Q: What does PBEsol (partly with r²SCAN force constants) + T-matrix and Boltzmann transport give for a Cl substitutional on As (Cl_As) in cubic AsGa (1E20 defects/cc, defect charge +2, free-carrier scattering off) (remark: the same calculation in r2SCAN missed its lab check on dopants that give free carriers)?
A: The mode-averaged phonon scattering rate at 0.5 THz due solely to defect-induced mass disorder is 0.0042 ns⁻¹, the mode-averaged phonon scattering rate at 1 THz due solely to defect-induced mass disorder is 0.077 ns⁻¹, the mode-averaged phonon scattering rate at 1.5 THz due solely to defect-induced mass disorder is 0.56 ns⁻¹, the mode-averaged phonon scattering rate at 2 THz due solely to defect-induced mass disorder is 3.3 ns⁻¹, the mode-averaged phonon scattering rate at 3 THz due solely to defect-induced mass disorder is 10 ns⁻¹ and the mode-averaged phonon scattering rate at 4 THz due solely to defect-induced mass disorder is 2.9 ns⁻¹.

Task: estimate the PBEsol (partly with r²SCAN force constants) + T-matrix and Boltzmann transport result for a P substitutional on Si (P_Si) in 3C-CSi (space group F-43m, cubic) (1E20 defects/cc, defect charge +1, free-carrier scattering off) (remark: the same calculation in r2SCAN missed its lab check on dopants that give free carriers).
Answer: mode-averaged phonon scattering rate at 2 THz due solely to defect-induced mass disorder 0.00082 ns⁻¹, mode-averaged phonon scattering rate at 3 THz due solely to defect-induced mass disorder 0.0046 ns⁻¹, mode-averaged phonon scattering rate at 4 THz due solely to defect-induced mass disorder 0.017 ns⁻¹, mode-averaged phonon scattering rate at 6 THz due solely to defect-induced mass disorder 0.13 ns⁻¹, mode-averaged phonon scattering rate at 8 THz due solely to defect-induced mass disorder 0.82 ns⁻¹ and mode-averaged phonon scattering rate at 12 THz due solely to defect-induced mass disorder 1.7 ns⁻¹

Task: estimate the PBEsol (partly with r²SCAN force constants) + T-matrix and Boltzmann transport result for a Mo substitutional on Al (Mo_Al) in sapphire (Al2O3) (neutral charge state, spin moment 3 μ_B, defect density 1×10²⁰ cm⁻³) (remark: the same calculation in r2SCAN missed its lab check; leaves out scattering by the defect's spin or reorientation).
Answer: mode-averaged phonon scattering rate at 2 THz due solely to defect-induced mass disorder 0.68 ns⁻¹, mode-averaged phonon scattering rate at 3 THz due solely to defect-induced mass disorder 5.4 ns⁻¹, mode-averaged phonon scattering rate at 4 THz due solely to defect-induced mass disorder 38 ns⁻¹, mode-averaged phonon scattering rate at 6 THz due solely to defect-induced mass disorder 160 ns⁻¹, mode-averaged phonon scattering rate at 8 THz due solely to defect-induced mass disorder 75 ns⁻¹ and mode-averaged phonon scattering rate at 12 THz due solely to defect-induced mass disorder 38 ns⁻¹

Task: estimate the HSE06 (partly with r²SCAN force constants) + T-matrix and Boltzmann transport result for a Fe substitutional on Ge (Fe_Ge) in zinc-blende Ge0.5Si0.5 (space group F-43m, cubic) (ordered structure, neutral charge state, defect concentration 1×10²⁰ cm⁻³) (remark: the same calculation in r2SCAN missed its lab check; from a small supercell, whose images affect the defect strongly; the real, disordered material conducts heat much less well).
Answer: mode-averaged phonon scattering rate at 0.5 THz due solely to defect-induced mass disorder 0.00050 ns⁻¹, mode-averaged phonon scattering rate at 1 THz due solely to defect-induced mass disorder 0.0085 ns⁻¹, mode-averaged phonon scattering rate at 1.5 THz due solely to defect-induced mass disorder 0.048 ns⁻¹, mode-averaged phonon scattering rate at 2 THz due solely to defect-induced mass disorder 0.19 ns⁻¹, mode-averaged phonon scattering rate at 3 THz due solely to defect-induced mass disorder 2.6 ns⁻¹ and mode-averaged phonon scattering rate at 4 THz due solely to defect-induced mass disorder 6.7 ns⁻¹

Task: estimate the HSE06 (partly with r²SCAN force constants) + T-matrix and Boltzmann transport result for Rh on Mg's site in MgO (space group Fm-3m) (charge +1, no free-carrier scattering, 1e20 defects/cm³) (remark: the same calculation in r2SCAN missed its lab check on dopants that give free carriers).
Answer: mode-averaged phonon scattering rate at 2 THz due solely to defect-induced mass disorder 1.4 ns⁻¹, mode-averaged phonon scattering rate at 3 THz due solely to defect-induced mass disorder 15 ns⁻¹, mode-averaged phonon scattering rate at 4 THz due solely to defect-induced mass disorder 190 ns⁻¹, mode-averaged phonon scattering rate at 6 THz due solely to defect-induced mass disorder 86 ns⁻¹, mode-averaged phonon scattering rate at 8 THz due solely to defect-induced mass disorder 30 ns⁻¹ and mode-averaged phonon scattering rate at 12 THz due solely to defect-induced mass disorder 21 ns⁻¹

Task: estimate the r²SCAN + T-matrix and Boltzmann transport result for O on C's site in C (space group Fd-3m) (charge -2, no free-carrier scattering, 1e20 defects/cm³) (remark: this method missed its lab check on dopants that give free carriers).
Answer: mode-averaged phonon scattering rate at 4 THz due solely to defect-induced mass disorder 0.0048 ns⁻¹, mode-averaged phonon scattering rate at 6 THz due solely to defect-induced mass disorder 0.026 ns⁻¹, mode-averaged phonon scattering rate at 8 THz due solely to defect-induced mass disorder 0.090 ns⁻¹, mode-averaged phonon scattering rate at 12 THz due solely to defect-induced mass disorder 0.64 ns⁻¹, mode-averaged phonon scattering rate at 16 THz due solely to defect-induced mass disorder 4.0 ns⁻¹ and mode-averaged phonon scattering rate at 24 THz due solely to defect-induced mass disorder 10 ns⁻¹

Q: What does HSE06 (partly with r²SCAN force constants) + T-matrix and Boltzmann transport give for a Cl substitutional on O (Cl_O) in wurtzite BeO (1E20 defects/cc, defect charge +1, free-carrier scattering off) (remark: the same calculation in r2SCAN missed its lab check on dopants that give free carriers)?
A: The mode-averaged phonon scattering rate at 3 THz due solely to defect-induced mass disorder is 0.25 ns⁻¹, the mode-averaged phonon scattering rate at 4 THz due solely to defect-induced mass disorder is 0.89 ns⁻¹, the mode-averaged phonon scattering rate at 6 THz due solely to defect-induced mass disorder is 6.9 ns⁻¹, the mode-averaged phonon scattering rate at 8 THz due solely to defect-induced mass disorder is 43 ns⁻¹, the mode-averaged phonon scattering rate at 12 THz due solely to defect-induced mass disorder is 47 ns⁻¹ and the mode-averaged phonon scattering rate at 16 THz due solely to defect-induced mass disorder is 51 ns⁻¹.

Q: What does HSE06 (partly with r²SCAN force constants) + T-matrix and Boltzmann transport give for an Au substitutional on Al (Au_Al) in wurtzite AlN (space group P63mc, hexagonal) (1E20 defects/cc, defect charge -2, free-carrier scattering off) (remark: the same calculation in r2SCAN missed its lab check on dopants that give free carriers; from a small supercell, whose images affect the defect strongly)?
A: The mode-averaged phonon scattering rate at 2 THz due solely to defect-induced mass disorder is 9.3 ns⁻¹, the mode-averaged phonon scattering rate at 3 THz due solely to defect-induced mass disorder is 200 ns⁻¹, the mode-averaged phonon scattering rate at 4 THz due solely to defect-induced mass disorder is 490 ns⁻¹, the mode-averaged phonon scattering rate at 6 THz due solely to defect-induced mass disorder is 82 ns⁻¹, the mode-averaged phonon scattering rate at 8 THz due solely to defect-induced mass disorder is 57 ns⁻¹ and the mode-averaged phonon scattering rate at 12 THz due solely to defect-induced mass disorder is 77 ns⁻¹.

Q: What does PBEsol (partly with r²SCAN force constants) + T-matrix and Boltzmann transport give for Si on Ga's site in zinc-blende GaSb (space group F-43m) (charge +1, no free-carrier scattering, 1e20 defects/cm³) (remark: the same calculation in r2SCAN missed its lab check on dopants that give free carriers; the host's gap nearly or wholly closes in this functional)?
A: The mode-averaged phonon scattering rate at 0.5 THz due solely to defect-induced mass disorder is 0.0080 ns⁻¹, the mode-averaged phonon scattering rate at 1 THz due solely to defect-induced mass disorder is 0.19 ns⁻¹, the mode-averaged phonon scattering rate at 1.5 THz due solely to defect-induced mass disorder is 3.2 ns⁻¹, the mode-averaged phonon scattering rate at 2 THz due solely to defect-induced mass disorder is 7.9 ns⁻¹ and the mode-averaged phonon scattering rate at 3 THz due solely to defect-induced mass disorder is 1.2 ns⁻¹.

Task: estimate the PBEsol (partly with r²SCAN force constants) + T-matrix and Boltzmann transport result for a boron dopant on a zinc site in wurtzite ZnO (space group P6_3mc, No. 186) (charge +1, no free-carrier scattering, 1e20 defects/cm³) (remark: the same calculation in r2SCAN missed its lab check on dopants that give free carriers).
Answer: mode-averaged phonon scattering rate at 1.5 THz due solely to defect-induced mass disorder 0.55 ns⁻¹, mode-averaged phonon scattering rate at 2 THz due solely to defect-induced mass disorder 1.6 ns⁻¹, mode-averaged phonon scattering rate at 3 THz due solely to defect-induced mass disorder 13 ns⁻¹ and mode-averaged phonon scattering rate at 4 THz due solely to defect-induced mass disorder 34 ns⁻¹

Q: What does r²SCAN + T-matrix and Boltzmann transport give for a H substitutional on O (H_O) in rutile O2Sn (space group P42/mnm, tetragonal) (1E20 defects/cc, defect charge +1, free-carrier scattering off) (remark: this method missed its lab check on dopants that give free carriers; rough, as a distortion around the defect is nearly unstable)?
A: The mode-averaged phonon scattering rate at 1.5 THz due solely to defect-induced mass disorder is 0.011 ns⁻¹, the mode-averaged phonon scattering rate at 2 THz due solely to defect-induced mass disorder is 0.031 ns⁻¹, the mode-averaged phonon scattering rate at 3 THz due solely to defect-induced mass disorder is 0.12 ns⁻¹, the mode-averaged phonon scattering rate at 4 THz due solely to defect-induced mass disorder is 0.50 ns⁻¹, the mode-averaged phonon scattering rate at 6 THz due solely to defect-induced mass disorder is 4.1 ns⁻¹ and the mode-averaged phonon scattering rate at 8 THz due solely to defect-induced mass disorder is 14 ns⁻¹.

Task: estimate the HSE06 (partly with r²SCAN force constants) + T-matrix and Boltzmann transport result for a H substitutional on O (H_O) in β-Ga2O3 (space group C2/m, monoclinic) (1×10²⁰ cm⁻³ defects in charge state +1 on the threefold O site adjoining two tetrahedrally coordinated Ga, excluding scattering by free carriers) (remark: the same calculation in r2SCAN missed its lab check on dopants that give free carriers; the longest shear waves are probably too slow).
Answer: mode-averaged phonon scattering rate at 1 THz due solely to defect-induced mass disorder 0.0033 ns⁻¹